Calculated properties

Compound; Symmetry; System; Functional; Remark; Result
SnGe3Si2N8; #166; boron-for-silicon substitution, 1 in 4; PBEsol; doubtful: the moment doesn't fit the electron count, so bands are partly filled on this k-mesh; "calculated largest energy gap near the Fermi level 1.303 eV; calculated energy separation between the highest filled and lowest empty states 0.000 eV"
RhCaSb2; #160; -; PBEsol; -; "DOS near EF (about ±0.2 eV) 0.406 states/eV per atom; avg. Fermi velocity vF 4.943 10⁵ m/s"